triclinic C₂₀H₁₈O₂N₄ in #2
functional: G₀W₀@r²SCAN, before the exciton
computed E_g (G0W0, no excitonic correction): 2.12 eV

orthorhombic Ge1 Pt1 Y1 in #62
functional: LDA
density ρ: 10.69 g/cm3
E_hull (compound itself excluded from the hull): -83 meV/atom
electronic density of states at the Fermi level N(E_F): 0.43 per eV per atom

tetragonal O4 Ru2 Sr1 in #139
functional: r2SCAN
total magnetic moment per atom: 0.00 μB/atom

cubic Fe4 Nb3 Sb4 Zr1 in #215, double counting: fixed, bands: r2scan, kelvin: 600
functional: r²SCAN+DMFT at 600 K with a fixed double counting
DMFT magnetic-ion character of the band-edge states (lesser of the two edge values, 0 if there is no gap or a broad band defines it): 0.00 %

AlVSeS3 in C2/m
functional: r²SCAN+rVV10
remark: the magnetic order is undecided
largest atom-resolved magnetic moment: 1.28 μB
spontaneous magnetization: 0.13 T
absolute value of the spin polarization at E_F: 91 %
ferromagnetic stabilization energy relative to the lowest competing magnetic order: 0.0 meV per magnetic atom

tetragonal Fe1 Mn2 S3 in #139, (101) surface
functional: r2SCAN
remark: may be polar
γ_surf: 0.77 J m⁻²

triclinic Ba1 Nb1 Se5 Zr1 in #2
functional: r2SCAN
density ρ: 5.14 g/cm3
E_hull (compound itself excluded from the hull): 26 meV/atom
cohesion energy: 4.92 eV/atom
electronic density of states at the Fermi level N(E_F): 0.10 per eV per atom

monoclinic Ni1 O5 Sr3 in #15
functional: r²SCAN+U
cell volume per atom: 13.8 Å^3/atom